First-principles data

r²SCAN predicts that the (11-21)[1-100] symmetric tilt GB in hcp Hf (remark: this method missed its lab check) has a grain-boundary energy γGB of 0.418 J/m² and an excess volume per unit interface area of -0.04 angstrom.

r²SCAN predicts that the Σ49 (853)[-111] symmetric tilt grain boundary in bcc Mo (remark: this method missed its lab check) has a grain-boundary energy γGB of 1.956 J/m² and an excess volume per unit interface area of 0.23 angstrom.

GGA-PBEsol predicts that the asymmetric 52.2° grain boundary (5 -11 3)/(-5 -9 7) (Σ31) in CsCl-type IrAl (remark: not checked against measurements; may depend on the cell's size) has a grain-boundary energy γGB of 1.49 J/m².

r²SCAN predicts that the Σ5 (210)[001] symmetric tilt grain boundary in bcc Nb (remark: this method missed its lab check) has a grain-boundary energy γGB of 1.2 J/m² and an excess volume per unit interface area of 0.17 angstrom.

GGA-PBEsol predicts that the asymmetric 43.2° grain boundary (5 -8 4)/(-10 -2 1) (Σ35) in L12 Al3Sc (remark: not checked against measurements) has a grain-boundary energy γGB of 1.12 J/m².

r²SCAN gives the (201) symmetric tilt boundary about the [010] axis in rutile-phase SnO2 (remark: not checked against measurements; may depend on the cell's size) a grain-boundary energy, γGB of 1.957 J/m² and an interfacial excess volume per unit area of 0.15 angstrom.

GGA-PBEsol gives the (50-52) twin boundary of MoP in its WC-type structure (remark: not checked against measurements; a lower structure may exist; may depend on the cell's size) a grain-boundary energy, γGB of 1.642 J/m².

r²SCAN predicts that the Σ17 (410)[001] symmetric tilt grain boundary in rock-salt TiC (remark: not checked against measurements) has a grain-boundary energy γGB of 2.643 J/m² and an excess volume per unit interface area of 0.47 angstrom.

RPBE predicts that a (21-31) twin in hexagonal close-packed rhenium (remark: the same calculation in r2SCAN missed its lab check) has a grain-boundary energy, γGB of 1.619 J/m².

GGA-PBEsol gives the Σ67 [1-10](337) STGB in fcc Cu (remark: the same calculation in r2SCAN missed its lab check; a lower structure may exist; may depend on the cell's size) a grain-boundary energy, γGB of 0.685 J/m².

r²SCAN predicts that the asymmetric 43.2° grain boundary (5 -8 4)/(-10 -2 1) (Σ35) in fcc Ir (remark: not checked against measurements) has a grain-boundary energy γGB of 2.08 J/m².

RPBE gives the Σ3 (55-7)//(-1-13) asymmetric [1-10] tilt boundary of a rock-salt TiN bicrystal (remark: not checked against measurements) a grain-boundary energy, γGB of 2.207 J/m².

RPBE predicts that the non-symmetric 61° GB on (-5 5 -2)_1/(-1 1 1)_2 in the θ phase of CuAl2 (remark: not checked against measurements; sensitive to the k-points) has a grain-boundary energy γGB of 0.2 J/m².

r²SCAN predicts that the asymmetric 33.6° grain boundary (-2 -13 5)/(-3 -3 2) (Σ33) in CsCl-type RhAl (remark: not checked against measurements) has a grain-boundary energy γGB of 1.69 J/m².

RPBE predicts that the Σ3 (77-2)/(1 1 10) [1-10] asymmetric tilt GB in bcc W (remark: the same calculation in r2SCAN missed its lab check) has a grain-boundary energy, γGB of 1.729 J/m².

r²SCAN predicts that the (21-32) boundary between twin-related grains of close-packed hexagonal Zr (remark: this method missed its lab check) has a grain-boundary energy γGB of 0.666 J/m² and an excess volume per unit interface area of 0.03 angstrom.

RPBE predicts that hcp Ru (1 1 -2 12)[1-100] symmetric tilt grain boundary (remark: the same calculation in r2SCAN missed its lab check) has a grain-boundary energy, γGB of 1.904 J/m².

GGA-PBEsol predicts that the Σ27 (115)[1-10] symmetric tilt grain boundary in fluorite CoSi2 (remark: not checked against measurements; may include another fault beside the boundary; a lower structure may exist) has a grain-boundary energy, γGB of 0.977 J/m².

RPBE predicts that the asymmetric 52.2° grain boundary (5 -11 3)/(-5 -9 7) (Σ31) in fcc Al (remark: not checked against measurements; sensitive to the k-points) has a grain-boundary energy γGB of 0.44 J/m².

GGA-PBEsol predicts that the Σ25 (430)[001] symmetric tilt grain boundary in diamond-cubic C (remark: not checked against measurements) has a grain-boundary energy, γGB of 3.624 J/m².

HSE predicts that the Σ99 (557)[1-10] symmetric tilt grain boundary in rock-salt MgO (remark: not checked against measurements) has a grain-boundary energy, γGB of 2.334 J/m².

RPBE gives the asymmetric 71° grain boundary (1 0 1)/(-4 3 -5) in D022 Al3Ti (remark: not checked against measurements) a grain-boundary energy γGB of 1.24 J/m².

HSE gives the Σ21 (111) twist grain boundary in diamond-cubic Si (remark: not checked against measurements) a grain-boundary energy, γGB of 0.604 J/m².

r²SCAN gives the asymmetric 61.9° grain boundary (1 -5 5)/(-7 -1 1) (Σ17) in CsCl-type ScAl (remark: not checked against measurements; a lower structure may exist; may depend on the cell's size) a grain-boundary energy γGB of 0.62 J/m².